Computed values

Pd3PtSe4 [P4_2/m, #84] | r2SCAN meta-GGA | reflectivity for light of wavelength 450 nm: 36 % | reflectivity for light of wavelength 550 nm: 42 % | reflectivity for light of wavelength 633 nm: 49 % | reflectivity for light of wavelength 650 nm: 49 %